Computed values

A Mg substitutional on W in W2C [P-31m] was studied in RPBE on r²SCAN geometries (remark: not checked against measurements), where its solution energy (against bulk Mg and bulk W) equals 0.20 eV.
GaAs(110) (initially clean) + 6.7 HCl(ads) per nm² (1.35 nm² surface cell) was studied in r²SCAN+rVV10 (remark: a rebuilt layer, which a real surface needn't reach; from a provisional projection), where its mean ICOHP of the intact back bonds to Ga before the modification (surface As bonded to 1 H of the added atoms) equals -4.91 eV and its mean ICOHP of the intact back bonds to Ga after the modification (surface As bonded to 1 H of the added atoms) equals -5.09 eV.
A Ga atom (with a share of the trapped electrons; neighbours O at 1.83, 1.86 and 1.87 Å; nearest metal In at 2.75 Å; 1.43 Å from the defect) at an O vacancy with one H 4.0 Å away (charge -1; as H on metal; the missing O was bonded to 1 In, 1 Ga and 1 Zn; the metals nearest to the vacant site are Ga at 1.4 Å, In at 1.7 Å, Zn at 2.2 Å, Zn at 3.3 Å and In at 3.5 Å) in amorphous-phase InGaZnO4 was studied in r²SCAN ΔSCF (remark: not checked against measurements; a learned potential made the glass; metals trap two of the electrons, and in HSE06 such forms are almost never as stable as charge +1; without the cell's charged background, about 0.2 eV higher per unit of positive charge), where its core-level Ga 2p binding-energy shift (relative to its element's mean in the defect-free film) equals -0.51 eV.
An O atom (bonded to 2 Ga and 1 Zn; 2.65 Å from the defect) at an O vacancy with one H 2.0 Å away (charge -1; as H on metal; the missing O was bonded to 2 Ga and 2 Zn; the metals nearest to the vacant site are Ga at 1.5 Å, Zn at 1.6 Å, Ga at 2.0 Å, Zn at 2.7 Å and Zn at 2.8 Å) in amorphous Ga-Zn oxide (Ga:Zn = 2:1) was studied in r²SCAN (remark: not checked against measurements; a learned potential made the glass; metals trap two of the electrons; without the cell's charged background, about 0.2 eV higher per unit of positive charge; with the core hole its sign may differ), where its initial-state O 1s binding-energy shift (relative to its element's mean in the defect-free film) equals 0.10 eV and its initial-state O 1s binding-energy shift (relative to the same atom without the defect) equals -0.20 eV.
Within PBEsol, the band of the Si-N stretch of NH2 bonded to Hf and Si (the lower in wavenumber of 2 such; one mode per cell) at the reacting site after the step N-H* + N-Hf(NH2)3* → (N)2Hf(NH2)2* + NH3 (earlier: HfCl4 binds at N-H and loses Cl as HCl, then NH3 replaces the grafted group's Cl with NH2, releasing HCl (three times)) on (0001) face of beta-Si3N4 carrying 6.0 NH2 sites and 6.0 NH sites per nm² (cell area 1.5 nm²) (remark: such values missed their lab check in r2SCAN+rVV10; the product may have lower forms) is found to have a harmonic wavenumber of 753 cm-1.
Within LAK ΔSCF on r²SCAN geometries, an In atom (neighbours O at 2.08, 2.13, 2.18 and 2.24 Å; H at 1.80 Å; nearest metal Zn at 3.10 Å; 1.8 Å from the defect) at two interstitial H from a split H2 (charge 0; as one H on metal and a hydroxyl; the metals nearest to either H are In at 1.8 Å, Zn at 2.3 Å, In at 2.6 Å, In at 2.8 Å and In at 3.2 Å) in amorphous ternary oxide containing indium and zinc in a mole ratio of 5 to 1 (remark: not checked against measurements; a learned potential made the glass) is found to have a core-level In 3d binding-energy shift (relative to its element's mean in the defect-free film) of -0.49 eV.
Within r²SCAN+rVV10, the band of the antisymmetric Mo-O stretch of O bonded to two Al and Mo (mixed with the skeletal bend at Al bonded to six O; one mode per cell) at the reacting site before the step O-H* + (O)2MoF4* → (O)3MoF3* + HF (earlier: MoF6 binds at O-H and loses F as HF, then the grafted group loses F as HF to another O-H) on hydroxylated α-Al2O3(0001) with a bridging OH density of 15.3 nm⁻² (cell area 1.4 nm²) (remark: not checked against measurements; less sure, as it couples to atoms that were held) is found to have an infrared intensity (per cell, field normal to the surface) of 21 km/mol.
Within RPBE-D3//r²SCAN+rVV10, dicobalt hexacarbonyl tert-butylacetylene adsorbed on amorphous HfO2 with 6.7 F per nm² (molecular adsorption, coverage 0.84 nm⁻²) (remark: not checked against measurements; one small patch, and a learned potential made the glass; the surface is metastable, as it has a lower form) is found to have an adsorption energy (negative if bound) of -1.05 eV.
the elementary step SiH2I2* → SiHI2* + H* on RuSi(110) (CsCl structure, Ru/Si termination) precovered with 5.1 I nm⁻² (surface cell area 0.97 nm²) was studied in rev-vdW-DF2 (remark: not checked against measurements; the layer rearranges into a higher form than its reference, and a lower one may exist), where its reaction energy (each species adsorbed separately) equals -0.04 eV.
CaNiIn4 [Cmcm] was studied in PBEsol (remark: not checked against measurements), where its ballistic conductance per area (across the (001) plane) equals 0.467 ×10¹⁵ S/m², its ballistic conductance per area (across the (100) plane) equals 0.560 ×10¹⁵ S/m², its ballistic conductance per area (across the (010) plane) equals 0.392 ×10¹⁵ S/m², its ballistic conductance per area (across the (110) plane) equals 0.555 ×10¹⁵ S/m², its ballistic conductance per area (across the (101) plane) equals 0.537 ×10¹⁵ S/m² and its ballistic conductance per area (across the (011) plane) equals 0.470 ×10¹⁵ S/m².
Within r²SCAN, an ordered alloy formed by replacing 1 out of every 16 Ru atoms with Mg in Ru [P6_3/mmc] (charge-neutral Ru15Mg cell with P-6m2 symmetry, under [0001] uniaxial tensile stress, remaining stresses zero) (remark: run without spin, though a magnetic state lies lower at the highest stress) is found to have a transverse strain (perpendicular to the load and to [2-1-10], at 1% tensile strain) of -0.2 %, a transverse strain (perpendicular to the load and to [2-1-10], at 2.5% tensile strain) of -0.6 %, a transverse strain (perpendicular to the load and to [2-1-10], at 5% tensile strain) of -1.1 %, a transverse strain (perpendicular to the load and to [2-1-10], at 7.5% tensile strain) of -1.5 %, a transverse strain (perpendicular to the load and to [2-1-10], at 10% tensile strain) of -1.9 % and a transverse strain (perpendicular to the load and to [2-1-10], at 12.5% tensile strain) of -2.4 %.
The reaction O-Cu(dmap)* + H2O → O-Cu(OH)* + Hdmap (co-reactant's ligand exchange; following O-H* + Cu(dmap)2 → O-Cu(dmap)* + Hdmap; the grafted Cu is bonded to one O and one OH of the surface; dmap = 1-dimethylamino-2-propoxo) on low-cristobalite SiO2(101) with 4.9 single silanol groups per square nanometre (1.63 nm² surface cell) was studied in r²SCAN+rVV10 (remark: the reference surface relaxed to a lower form), where its length of the new Cu-O bond in the product equals 1.82 Å.
A pair made of a Si substitutional on In and a Zn substitutional on In in bixbyite In2O3 (charge +1, spin 1/2, on the In site with 6 O at a mean 2.19 Å and the In site with 6 O at a mean 2.19 Å, about C1 symmetry, nucleus: In with 5 O at 2.09 to 2.19 Å, 4.31 Å from the atom with the most spin) was studied in r²SCAN on HSE06 geometries (remark: a lower, rearranged state exists), where its quadrupole coupling eQVzz/h of ¹¹⁵In equals 267 MHz and its net spin on the atom (in its Voronoi cell) equals -0.001 electrons.
An O atom (neighbours Ga at 1.88 Å (which has 4 O), In at 2.09 Å (6 O), In at 2.28 Å (5 O)) in amorphous indium gallium zinc oxide with an atomic ratio of In:Ga:Zn = 3:2:1 (undefected host, quenched structure no. 5) was studied in r²SCAN (remark: not checked against measurements; a learned potential made the glass), where its initial-state O 1s binding-energy shift (relative to its element's mean in the defect-free film) equals 0.02 eV.
Within LAK on r²SCAN geometries, an O atom (bonded to 2 In and 1 Ga; 2.91 Å from the defect) at an O vacancy holding two H (charge +2; as one H on metal and a hydroxyl; the missing O was bonded to 2 In and 1 Ga; nearest metals Ga at 1.9 Å, In at 2.7 Å, Ga at 3.0 Å, Ga at 3.2 Å and In at 3.4 Å) in amorphous ternary oxide containing indium and gallium in a mole ratio of 1 to 2 (remark: such values missed their lab check; a learned potential made the glass) is found to have a quadrupole coupling C_Q of ¹⁷O of 5.46 MHz.
Within ωB97M-V/C-PCM//B3LYP-D4, the aqueous cleavage of the Si-O bond of Si(OSiH3)2(O⁻)-OSiH3 (a cluster model of SiO2 in an alkali) by water (helped by H3PO4) (3 additional explicit water molecules, 1 M etchant, associative mechanism) (remark: this method missed its lab check; the change with temperature is unreliable) is found to have a log10 of the Eyring rate per bond in s⁻¹ (80 °C, 1 mol/L of etchant) of 4.8 and a log10 of the Eyring rate per bond in s⁻¹ (160 °C, 1 mol/L of etchant) of 6.0.
Cd impurity in HfN [Fm-3m] (rich limits from the elemental reference phases or the onset of spontaneous vacancy formation, neglecting secondary compound phases) was studied in PBEsol on r²SCAN geometries (remark: not checked against measurements), where its equilibrium activation energy of diffusion as an interstitial, from its most stable site (Hf-rich) equals 10.55 eV and its equilibrium activation energy of diffusion as an interstitial, from its most stable site (N-rich) equals 12.45 eV.
Within HSE06, a pair made of a Hf substitutional on Zr and a N substitutional on O in monoclinic ZrO2 (charge 0, spin 1/2, on the O site with 3 Zr at a mean 2.09 Å, about C1 symmetry, nucleus: Hf with 6 O at 2.04 to 2.24 Å and 1 N at 2.11 Å, part of the defect, 2.11 Å from the atom with the most spin) (remark: this charge is never the stable one) is found to have a net spin on the atom (in its Voronoi cell) of -0.002 electrons, a net s spin on the atom (in its PAW sphere) of -0.001 electrons and a net d spin on the atom (in its PAW sphere) of -0.005 electrons.
the gas-phase protolysis TiHCpCl2 + H2 → TiH2CpCl + HCl was studied in PW6B95-D3(BJ)//ωB97X-D3(BJ) (remark: the same calculation in ωB97M-V missed its lab check on transition metals' reaction enthalpies), where its reaction enthalpy at 298 K equals 184.4 kJ/mol.
Within harmonic transition-state theory on optB88-vdW//rev-vdW-DF2, isomerization of the cyclic adsorbate cyclo[C(CH3)(NCH3)N(CH3)SiH]* to ring-opened SiHC(CH3)(NCH3)2* on Co(0001) (remark: the same calculation in rev-vdW-DF2 missed its lab check on barriers; the barrier may be far too high, as the path may not begin at the reactant's lowest pose; only an estimate, as no saddle converged) is found to have a log10 of the forward rate constant in s⁻¹ (200 °C) of -13.5, a log10 of the forward rate constant in s⁻¹ (300 °C) of -8.9, a log10 of the forward rate constant in s⁻¹ (400 °C) of -5.6 and a log10 of the backward rate constant in s⁻¹ (300 °C) of -0.4.
Within HISS, interstitial O near the SiO2/Si0.75Ge0.25(001) interface, with the Si0.75Ge0.25 strained to Si (1.9 Å into the amorphous SiO2 from interface 1, bonded to 1 Ge + 2 Si at charge +1, bonded to 2 Si at charge -2, Fermi level at the VBM of Si0.75Ge0.25, against O2 molecules) (remark: one site in one model; its depth differs with its charge; not checked against measurements) is found to have a formation energy (charge +1) of -3.16 eV.
gaseous Hf(OEt)4 (name: tetraethoxohafnium) was studied in binary-encounter-Bethe (BEB) theory on G0W0 levels//ωB97X-D3(BJ) (remark: not checked against measurements), where its electron-impact ionization rate coefficient (Maxwellian electrons, kT = 2 eV) equals 7.2e-16 m³/s, its electron-impact ionization rate coefficient (Maxwellian electrons, kT = 3 eV) equals 6.3e-15 m³/s, its electron-impact ionization rate coefficient (Maxwellian electrons, kT = 5 eV) equals 4.3e-14 m³/s and its electron-impact ionization rate coefficient (Maxwellian electrons, kT = 10 eV) equals 2.3e-13 m³/s.
Within HSE06-D3(BJ)//r²SCAN+rVV10 with a ωB97M-V cluster correction, the etch step (*Ge)GeH(OH)2 + H2O(g) → *GeH + GeH(OH)3(g) (H2O breaking the last Ge-Ge back bond) on Ge(111):H (1 H per top Ge) (1.25 nm² surface cell) (remark: r2SCAN+rVV10 missed its lab check on barriers) is found to have an activation barrier (from the adsorbed state) of 1.73 eV, a transition-state energy (relative to the separated reactants) of 1.34 eV and a reverse barrier (from the adsorbed products) of 1.29 eV.
Within PBEsol, randomly placed interstitial C atoms in TiSi [Pnma] (6.2 per 100 lattice sites) (remark: the interstitials may not be on their most stable site) is found to have a density of states at the Fermi level of 0.41 states/(eV atom).
An In atom (in C2H6In; bonded to 2 C, and to 2 O of the surface) of the adsorbed product of the step InMe3 → InMe2* + Me* on Mo(110) with half a monolayer of O adsorbed at three-fold hollows in a (2×1) pattern (surface coverage 0.89 nm⁻²) was studied in r²SCAN+rVV10 (remark: the product may have lower forms), where its bond length In-C equals 2.14 Å, its bond length In-O (to the surface) equals 2.25 Å and its height above the adsorbate-free surface's top heavy atom equals 1.9 Å.
Within PBEsol on r²SCAN geometries, Si impurity in RhAl [Pm-3m] (rich limits from the elemental reference phases or the onset of spontaneous vacancy formation, neglecting secondary compound phases) (remark: the same calculation in r2SCAN missed its lab check) is found to have an equilibrium activation energy of diffusion by Al vacancies, from its most stable site (Rh-rich) of 1.99 eV and an equilibrium activation energy of diffusion by Al vacancies, from its most stable site (Al-rich) of 3.92 eV.
Within r²SCAN, an O atom (bonded to 3 In and 1 Zn; 3.96 Å from the defect) at an O vacancy (charge +2; the missing O was bonded to 4 In; nearest metals In at 1.7 Å, In at 2.5 Å, In at 2.7 Å, In at 2.7 Å and Zn at 3.5 Å) in amorphous ternary oxide containing indium and zinc in a mole ratio of 1 to 1 (remark: such values missed their lab check; a learned potential made the glass; the structure isn't a minimum in HSE06) is found to have a quadrupole coupling C_Q of ¹⁷O of -2.81 MHz and a field-gradient asymmetry η of 0.70.
a coherent, periodic (110) multilayer of perovskite-phase SrTiO3 and CaTiO3 (3 and 1 cation planes in turn, stress-free, space group Pnc2, pseudocubic axes a ≤ b) was studied in PBEsol (remark: the same calculation in r2SCAN+rVV10 missed its lab check; the cell is polar, so this may be a frozen ferroelectric's response; omits the quantum motion that keeps real SrTiO3 non-polar), where its soft-mode frequency along a equals 58 cm-1, its soft-mode frequency along b equals 58 cm-1, its soft-mode frequency along c equals 74 cm-1, its soft-mode share of the ionic permittivity along a equals 0.52, its soft-mode share of the ionic permittivity along b equals 0.52 and its soft-mode share of the ionic permittivity along c equals 0.42.
the protolytic elimination of CH4 from Pt(CH3)(NH2)(CO)2 + NH3 to form Pt(NH2)2(CO)2 in the gas phase was studied in PW6B95-D3(BJ)//ωB97X-D3(BJ) (remark: the same calculation in ωB97M-V missed its lab check on transition metals' reaction enthalpies), where its reaction enthalpy at 298 K equals 2.2 kJ/mol.
The reaction Zr* + 4 F* + 4 HCl(g) → Zr vacancy + ZrCl4(g) + 4 HF(g) at a top Zr atom (originally bonded to 6 F; already out on the surface, 6.4 Å from its lattice site) on F-terminated m-ZrO2(-111) (18.0 F nm⁻²) (1.33 nm² cell of a rebuilt version of the surface) was studied in r²SCAN+rVV10 (remark: this method missed its lab check on which materials etch; the surface has many rebuilt forms, and lower ones may exist; the surface is metastable, as it has a lower form), where its overall reaction energy per atom removed equals 3.32 eV.
Within r²SCAN, an O atom (bonded to 3 Ga at 1.87 to 1.91 Å) (the higher in coupling of 2 such) in amorphous Ga2O3 (defect-free, quenched sample 5) (remark: such values missed their lab check; a learned potential made the glass) is found to have a quadrupole coupling C_Q of ¹⁷O of 5.82 MHz and a field-gradient asymmetry η of 0.16.
monoclinic (P21/c) Hf0.5Zr0.5O2 (clamped to the polar phase's (011) plane at 0% biaxial strain, in its own lowest orientation, one quasi-random Hf16Zr16O64 cell) was studied in LDA (remark: not checked against measurements), where its energy relative to the polar Pca21 film equals 70.6 meV per formula unit.